Hg2In4SeS7 [R3m] (gap: HSE06, wavelength: 589, thickness: 500) was studied in r2SCAN with independent particles and HSE06's gap, where its electronic permittivity by independent particles equals 7.46.

rhombohedral SrGaSbO [R3m] was studied in r2SCAN with independent particles and r2SCAN's gap, where its electronic permittivity by independent particles equals 8.47 and its spread of the onset of absorption between polarisations equals 1.46 eV.

triclinic As8O11 [P1] was studied in r2SCAN with independent particles and G0W0's gap, where its electronic permittivity by independent particles equals 3.54, its Abbe number equals 26.7, its spread of the onset of absorption between polarisations equals 0.37 eV and its absorption coefficient at 230 nm equals 12.73 per μm.

GeSbTe2I [P-3m1] was studied in r2SCAN+D4 with independent particles and r2SCAN+D4's gap, where its electronic permittivity by independent particles equals 26.82 and its spread of the onset of absorption between polarisations equals 0.09 eV.

rhombohedral NaIBr2 [R-3m] was studied in an independent-particle absorption spectrum (r2SCAN+rVV10, shifted to HSE06's gap), where its electronic permittivity by independent particles equals 4.04, its spread of the onset of absorption between polarisations equals 0.40 eV and its computed height of the onset of absorption above the band gap equals 0.65 eV.

monoclinic Si2P4O3F2 [C2] was studied in r2SCAN+rVV10 with independent particles and HSE06's gap, where its electronic permittivity by independent particles equals 4.98, its spread of the onset of absorption between polarisations equals 1.77 eV, its limiting solar efficiency of a film 500 nm thick equals 29.3 % and its absorption coefficient at 589 nm equals 7.94 per μm.

Ca2BeN2 [I4/mmm] was studied in an independent-particle absorption spectrum (r2SCAN, shifted to HSE06's gap), where its electronic permittivity by independent particles equals 4.90, its long-wave birefringence by independent particles equals 0.229, its long-wave refractive index by independent particles equals 2.21, its spread of the onset of absorption between polarisations equals 0.41 eV and its computed height of the onset of absorption above the band gap equals 0.97 eV.

Within r2SCAN with independent particles and r2SCAN's gap, tetragonal Li2MgGeS4 [P-42m] (gap: own, wavelength: 589, thickness: 500) is found to have an electronic permittivity by independent particles of 3.57.

tetragonal SnF2 was studied in an independent-particle absorption spectrum (r2SCAN+rVV10, shifted to HSE06's gap), where its electronic permittivity by independent particles equals 3.41, its spread of the onset of absorption between polarisations equals 0.00 eV and its computed height of the onset of absorption above the band gap equals 0.70 eV.

cubic RhSbTe [P2_13] (gap: own, wavelength: 589, thickness: 500) was studied in r2SCAN with independent particles and r2SCAN's gap, where its electronic permittivity by independent particles equals 23.17.

Within an independent-particle absorption spectrum (r2SCAN, shifted to HSE06's gap), tetragonal intermetallic MgTi2Ir2Sn2 [I-42d] is found to have an electronic permittivity by independent particles of 17.32, a long-wave birefringence by independent particles of 0.079, a long-wave refractive index by independent particles of 4.16, a spread of the onset of absorption between polarisations of 0.00 eV and a computed height of the onset of absorption above the band gap of 0.15 eV.

Within r2SCAN with independent particles and r2SCAN's gap, orthorhombic Ca(N3)2 [Ccce] (gap: own, wavelength: 589, thickness: 500) is found to have an electronic permittivity by independent particles of 3.95.

Within r2SCAN with independent particles and HSE06's gap, Ca2NH [R-3m] (gap: HSE06, wavelength: 589, thickness: 500) is found to have an electronic permittivity by independent particles of 4.64.

Within an independent-particle absorption spectrum (r2SCAN+D4, shifted to HSE06's gap), GaTeCl [P1] is found to have an electronic permittivity by independent particles of 5.57, a spread of the onset of absorption between polarisations of 0.11 eV and a computed height of the onset of absorption above the band gap of 0.22 eV.

Within an independent-particle absorption spectrum (r2SCAN+rVV10, shifted to HSE06's gap), orthorhombic sodium copper sulfide (NaCuS) [Cmcm] is found to have an electronic permittivity by independent particles of 5.04, a Abbe number of 11.1, a spread of the onset of absorption between polarisations of 0.19 eV and a computed height of the onset of absorption above the band gap of 0.73 eV.

rhombohedral Hf2SeS3 [R-3m] was studied in r2SCAN+rVV10 with independent particles and r2SCAN+rVV10's gap, where its electronic permittivity by independent particles equals 8.71 and its spread of the onset of absorption between polarisations equals 0.44 eV.

Within r2SCAN with independent particles and HSE06's gap, monoclinic cesium cadmium titanium selenide (Cs2CdTiSe4) [C2/c] is found to have an electronic permittivity by independent particles of 4.90, a spread of the onset of absorption between polarisations of 0.15 eV, a limiting solar efficiency of a film 500 nm thick of 9.9 % and an absorption coefficient at 589 nm of 0.00 per μm.

ilmenite-type CaPbO3 [R-3] was studied in r2SCAN with independent particles and r2SCAN's gap, where its electronic permittivity by independent particles equals 4.71 and its spread of the onset of absorption between polarisations equals 0.13 eV.

Cs6S3Br7 [P2] was studied in r2SCAN+rVV10 with independent particles and HSE06's gap, where its electronic permittivity by independent particles equals 3.53, its Abbe number equals 10.8, its spread of the onset of absorption between polarisations equals 0.37 eV, its limiting solar efficiency of a film 500 nm thick equals 2.3 % and its absorption coefficient at 589 nm equals 0.00 per μm.

tetragonal calcium zinc tungsten nitride (Ca2ZnWN4) [I-4] was studied in r2SCAN with independent particles and HSE06's gap, where its electronic permittivity by independent particles equals 5.41, its Abbe number equals 17.5, its spread of the onset of absorption between polarisations equals 0.01 eV, its limiting solar efficiency of a film 500 nm thick equals 0.0 % and its absorption coefficient at 589 nm equals 0.00 per μm.

RbMgAs [P4/nmm] was studied in r2SCAN+rVV10 with independent particles and r2SCAN+rVV10's gap, where its electronic permittivity by independent particles equals 6.63 and its spread of the onset of absorption between polarisations equals 0.45 eV.

triclinic silver tungsten oxide (Ag2W2O7) [P-1] was studied in r2SCAN with independent particles and HSE06's gap, where its electronic permittivity by independent particles equals 4.82, its Abbe number equals 20.4, its spread of the onset of absorption between polarisations equals 0.19 eV and its absorption coefficient at 589 nm equals 0.00 per μm.

tetragonal LaCdAsO [P4/nmm] was studied in r2SCAN with independent particles and r2SCAN's gap, where its electronic permittivity by independent particles equals 9.78 and its spread of the onset of absorption between polarisations equals 0.60 eV.

Within r2SCAN+rVV10 with independent particles and HSE06's gap, trigonal SbTeCl [P3m1] is found to have an electronic permittivity by independent particles of 10.23, a spread of the onset of absorption between polarisations of 0.34 eV and an absorption coefficient at 589 nm of 2.70 per μm.

Within r2SCAN+rVV10 with independent particles and HSE06's gap, Rb4Hg3Sn3F18 [P-3] is found to have an electronic permittivity by independent particles of 2.89, a limiting solar efficiency of a film 500 nm thick of 2.1 % and an absorption coefficient at 589 nm of 0.00 per μm.

Within r2SCAN with independent particles and HSE06's gap, Ba2UO2Br2F4 [I4/mmm] (gap: HSE06, wavelength: 318, thickness: 500) is found to have an electronic permittivity by independent particles of 2.96.

trigonal barium gallium tin hydride (BaGaSnH) [P3m1] was studied in r2SCAN with independent particles and r2SCAN's gap, where its electronic permittivity by independent particles equals 15.69 and its spread of the onset of absorption between polarisations equals 0.72 eV.

Within r2SCAN with independent particles and HSE06's gap, cubic magnesium zinc sulfide (MgZn3S4) [P-43m] is found to have an electronic permittivity by independent particles of 4.85, a Abbe number of 20.6, a spread of the onset of absorption between polarisations of 0.00 eV, a limiting solar efficiency of a film 500 nm thick of 0.9 % and an absorption coefficient at 589 nm of 0.00 per μm.

Within r2SCAN+rVV10 with independent particles and HSE06's gap, rhombohedral Mg2P2Se6 [R-3] is found to have an electronic permittivity by independent particles of 6.36, a Abbe number of 12.4, a spread of the onset of absorption between polarisations of 0.18 eV, a limiting solar efficiency of a film 500 nm thick of 2.0 % and an absorption coefficient at 589 nm of 0.00 per μm.

Within r2SCAN+rVV10 with independent particles and HSE06's gap, orthorhombic CsBr4Cl [Cmcm] is found to have an electronic permittivity by independent particles of 4.21, a Abbe number of 9.0, a limiting solar efficiency of a film 500 nm thick of 1.2 % and an absorption coefficient at 589 nm of 0.00 per μm.

tetragonal K4SeS [I4_1/amd] was studied in r2SCAN with independent particles and HSE06's gap, where its electronic permittivity by independent particles equals 3.15, its Abbe number equals 12.2, its spread of the onset of absorption between polarisations equals 0.00 eV, its limiting solar efficiency of a film 500 nm thick equals 2.3 % and its absorption coefficient at 589 nm equals 0.00 per μm.

orthorhombic BaCdOTe [Cmc2_1] (gap: own, wavelength: 589, thickness: 500) was studied in r2SCAN with independent particles and r2SCAN's gap, where its electronic permittivity by independent particles equals 5.55.